Compound  Symmetry  System  Method  Remark  Result
Cs2BaSrTe2F2  P4mm  -  r2SCAN  -  formation energy per atom -2.32 eV per atom
hexagonal MgSc5  P-6m2, hexagonal  Mn replacing Sc (site 1 of 3), 1 out of 20  r2SCAN  -  DOS within ~0.4 eV of EF 1.105 states/eV per atom; spin polarization near the Fermi level 3.33 %; total spin magnetic moment of the cell 7.61 Bohr magnetons; largest local magnetic moment (spin contribution) 4.067 Bohr magnetons
monoclinic Au5Zn2(001) surface  C2/c, monoclinic  film thickness 3.7 Å  r2SCAN+D3(BJ)-ATM  -  work function Φ 4.55 eV
Ga5Al3P5As3  P1  neutral F interstitial, 32-atom cell  HSE06  -  computed largest energy gap near the Fermi level 1.014 eV; computed energy gap between occupied and unoccupied states 0.000 eV
orthorhombic Ga6AlP3As4  Imm2, orthorhombic  Zn replacing Ga (site 1 of 6), 1 out of 12  r2SCAN  -  lattice constant a 3.931 Å; b lattice parameter 3.920 Å; unit-cell edge length c 39.30 Å; doped-site bond distance d_avg, averaged over the 4 nearest neighbours 2.409 Å; ΔV_atom/V_atom -0.180 %
monoclinic TeSe2  C2, monoclinic  isolated sheet, 2L  GW (G₀W₀@r2SCAN)  -  computed lowest direct bandgap 2.890 eV
trigonal Hf2ZrSeTe5  P3m1, trigonal  Ta replacing Hf (next to 6 Te), 1 out of 8  PET-OMAD-S (machine-learned potential)  doubtful: it includes the strain energy of another functional's geometry  ΔE_sub 1.61 eV
triclinic Sn6CGe5  P1, triclinic  Si replacing Ge (site 5 of 5), 1 out of 10  HSE06  -  ΔE_sub 0.19 eV
Co2RhAg2Al5  Amm2  -  PBEsol  -  formation energy per atom -0.45 eV per atom
hexagonal PuH3  P63/mmc, hexagonal  Hf replacing Pu, 1 out of 6  r2SCAN  -  DOS within ~0.4 eV of EF 0.438 states/eV per atom; spin polarization near the Fermi level 84.61 %; total spin magnetic moment of the cell 25.41 Bohr magnetons; largest local magnetic moment (spin contribution) 4.253 Bohr magnetons
monoclinic In3GaP2Sb2  Pm, monoclinic  neutral Sb monovacancy (next to 1 Ga and 3 In), supercell size: 32 atoms  r2SCAN  -  DOS within ~0.4 eV of EF 0.129 states/eV per atom
trigonal Ti2TaNbC2  P3m1, trigonal  -  r2SCAN  -  DOS within ~0.4 eV of EF 0.664 states/eV per atom